At the DFT-r2SCAN level, tetragonal HfTi2Ni4Sb4 (I-42m) shows a highest polar longitudinal frequency of 288 cm-1.

According to HSE06 + spin-orbit coupling, conduction electrons in monoclinic K2ZnBr4 (potassium tetrabromozincate) (P2_1) has a highest power factor over relaxation time (300 K) of 2.5 ×10¹⁰ W/(m K² s), a highest power factor over relaxation time (600 K) of 6.9 ×10¹⁰ W/(m K² s) and a highest power factor over relaxation time (900 K) of 12 ×10¹⁰ W/(m K² s).

At the DFT-r2SCAN level, cubic magnesium arsenide (Ia-3) shows a highest phonon frequency of 337 cm-1, a mean phonon frequency of 197 cm-1, a Debye temperature of the mean phonon frequency of 378 K, a widest phonon gap of 0 cm-1, a zero point energy of 36.6 meV/atom and an isochoric specific heat at 298 K of 0.514 J/(g K).

At the DFT-r2SCAN level, CeHf3O8 (P1) (remark: signs depend on the cell's orientation) shows a piezoelectric stress coefficient (e11) of 0.28 C/m², a piezoelectric stress coefficient (e12) of 0.18 C/m², a piezoelectric stress coefficient (e13) of 0.88 C/m², a piezoelectric stress coefficient (e14) of 0.23 C/m², a piezoelectric stress coefficient (e15) of 0.31 C/m² and a piezoelectric stress coefficient (e16) of 0.49 C/m².

At the DFT-r2SCAN level, chalcopyrite zinc tin arsenide (I-42d) shows a rms displacement along one axis (Zn, 0 K) of 4.8 pm, a rms displacement along one axis (Zn, 300 K) of 11.0 pm, a rms displacement along one axis (As, 0 K) of 4.2 pm, a rms displacement along one axis (As, 300 K) of 9.4 pm, a rms displacement along one axis (Sn, 0 K) of 3.8 pm and a rms displacement along one axis (Sn, 300 K) of 9.5 pm.

At the DFT-r2SCAN level, orthorhombic BaCaV2O7 (Pnma) shows a mean on site force constant (Ba) of 76 N/m, a mean on site force constant (Ca) of 130 N/m, a mean on site force constant (V) of 809 N/m and a mean on site force constant (O) of 244 N/m.

According to r2SCAN+rVV10, hexagonal NaBaP (P-62m) has an isochoric specific heat at 298 K of 0.374 J/(g K).

According to DFT-r2SCAN, Ta2S (Pbcm) (at 300 K) has a median speed (heat carriers along the worst direction) of 1.3 km/s and a median lifetime (heat carriers along the worst direction) of 29 ps.